- trigonal Al3AsPSb (space group P3m1): GGA-PBEsol m_e* 0.33 m0
- trigonal GaN2Sc (space group P3m1), on the lattice of InGaN2: PBEsol+SOC m_e* 0.21 m0
- trigonal AlGaP2 (space group P3m1), +2% biaxial strain in the (0001) plane, other dimensions held: PBE+D4 m_e* 0.14 m0
- germanium selenide (GeSe), nanosheet, +0.8% uniaxial strain along a shortest lattice vector: LDA m_e* 0.21 m0
- trigonal Al3As2P (space group P3m1): PBE+D3(BJ) m_e* 0.32 m0
- rhombohedral As2Cu3K3 (space group R-3m), +3% biaxial strain in the (0001) plane, other dimensions held: r²SCAN m_e* 0.45 m0
- hexagonal MoSeTe (space group P-6m2): PBE+D3(BJ) (remark: doubtful) m_e* 0.48 m0
- orthorhombic barium metaplumbate, +0.5% uniaxial strain along [100]: GLLB-SC m_e* 0.41 m0
- trigonal GaInO6Sc2 (space group P-3m1), -1.6% biaxial strain in the (0001) plane: GGA-PBEsol m_e* 0.30 m0
- orthorhombic Al3C2Hf2N3 (space group Imm2): r²SCAN m_e* 0.37 m0
- beta-Ge3N4 (space group P63/m): GGA-PBE m_e* 0.25 m0
- monoclinic titanium orthosilicate (TiSiO4) (space group C2): GGA-PBE (remark: doubtful) m_e* 6.21 m0
- orthorhombic Cl2N2TiZr (space group Pmm2): r2SCAN+rVV10 (remark: doubtful) m_e* 0.55 m0
- YSc2InN4 (space group R-3m), -3.6% uniaxial strain along [0001]: optB88-vdW m_e* 0.41 m0
- BeHgZn2Te4 (space group C2), +2.4% biaxial strain in the (001) plane, other dimensions held: PBE+D3(BJ) m_e* 0.08 m0
- monoclinic GaO3Sc (space group Cm), +3.6% shear strain between [001] and [010]: rev-vdW-DF2 m_e* 0.41 m0
- tetragonal BrClLi6O2 (space group P4/mmm), -1% biaxial strain in the (001) plane: TPSS m_e* 0.43 m0
- tetragonal MoO6S (space group P4212): LDA m_e* 0.89 m0
- orthorhombic Lu2NbO8Ta (space group Immm), -1.2% uniaxial strain along [001]: GGA-PBEsol (remark: doubtful) m_e* 0.93 m0
- KBiTi2O6 (space group Amm2): GGA-PBE (remark: doubtful) m_e* 2.64 m0
- LiNbO3-type lithium tantalate, -2.4% biaxial strain in the (0001) plane: GLLB-SC (remark: doubtful) m_e* 1.30 m0
- GeSc2Te4, nanosheet: GGA-PBEsol m_e* 1.35 m0
- orthorhombic NaO4VZn (space group Cmcm): LAK (remark: doubtful) m_e* 3.78 m0
- HgMnS2 (space group Cm): RPBE m_e* 0.18 m0
- rhombohedral AgAlGe2O6 (space group R-3): PW91 m_e* 0.37 m0
- monoclinic AlInN3Y (space group P21), +3.6% shear strain between [100] and [010]: GGA-PBE m_e* 0.39 m0
- Na2MgSe2 (space group Ibam): PBEsol+D3(BJ) m_e* 0.21 m0
- tetragonal lead titanate, at 16 GPa: GLLB-SC (remark: doubtful) m_e* 0.82 m0
- manganese(II) iodide (MnI2), nanosheet, +2% uniaxial strain along a shortest lattice vector: GGA-PBEsol (remark: doubtful) m_e* 1.00 m0
- HO3PSn, nanosheet, +1.5% uniaxial strain in its plane, at right angles to a shortest lattice vector: GGA-PBEsol (remark: doubtful) m_e* 2.45 m0
- Cd3SSeTe (space group Imm2), on the lattice of Hg3SSeTe: optB88-vdW m_e* 0.06 m0
- orthorhombic BiO6Sn2Ta (space group Pmm2): rev-vdW-DF2 m_e* 0.60 m0